1. zincblende boron nitride, Ni_{i}, electrically neutral: r²SCAN (remark: rough, as a distortion around the defect is nearly unstable) spring constant along the line from nickel to the 4th closest boron atom 5.3 eV/Å²